Simulation summary

Q: What does DFT (r2SCAN) give for an O atom (bonded to 1 In and 2 Ga; to 1 In, 2 Ga and 1 Zn without the defect; 3.29 Å from the defect) at an O vacancy with one H 2.3 Å away (charge +1; as H on metal; the missing O was bonded to 1 In, 1 Ga and 1 Zn; the metals nearest to the vacant site are In at 2.1 Å, Zn at 2.4 Å, Ga at 3.3 Å, In at 3.5 Å and Zn at 3.7 Å) in amorphous InGaZnO$_4$ with a low mass density of 5.24 g cm⁻³ (remark: such values missed their lab check; a learned potential made the glass; includes a lasting rearrangement of the glass)?
A: The C_Q(¹⁷O) is 4.08 MHz and the electric field gradient asymmetry parameter is 0.50.

Q: What does r2SCAN+rVV10 give for the reaction La-O + CH3OH → La-OCH3 + H-O of one molecule with one La-O bond in vitreous La$_2$Si$_2$O$_7$ (single 2.36 Å bond chosen for low E$_{TS}$, 6 O around the attacked La, 1 Si and 2 La around the leaving O, whose other bonds make 101° and 165° with this one) (remark: barely checked against measurements; a learned potential made the glass; other bonds change too; probably about 0.2 eV too low, to judge by coupled cluster on molecules; the search is unsure in glasses with a metal)?
A: The ΔE‡ (relative to the separated gas molecule and glass) is -0.60 eV and the barrier height from the molecule's lowest-energy configuration adjacent to the bond is 0.43 eV.